GeSe (germanium monoselenide), neutral v_Se in a sheet, supercell size: 36 atoms
functional: HSEsol
remark: doubtful
ionisation energy: 4.50 eV